Computed values

When manganese perrhenate (MnRe2O8) (space group P-3m1) (+1.5% biaxial strain in the (0001) plane, other dimensions held) is calculated with r2SCAN+rVV10 (remark: not the ground state), the largest atomic spin magnetic moment is 4.319 μ_B, the energy relative to the unstrained structure is 2.319 meV atom⁻¹ and the average in-plane stress (σ_xx + σ_yy)/2 (tensile > 0) is 1.514 GPa.

When MgAg2Sr2O2Se2 (space group I4/mmm) is calculated with DFT-HSE06, the E_form is -1.77 eV atom⁻¹.